[DFT-HSE06] zincblende GaAs (F-43m), rhodium interstitial, total spin moment of 2 μB in the +1 charge state and 1 μB in the 0 charge state (remark: such energies were too low in their lab check): vertical PL energy, conduction band electron captured by the defect at q = +1 = 0.43 eV, Franck-Condon photoionization energy for electron release from charge 0 = 0.80 eV, vertical emission energy for recombination of a valence band hole with the defect in charge state 0 = 0.55 eV, vertical optical ionization energy, hole to the valence band, initial charge state +1 = 0.92 eV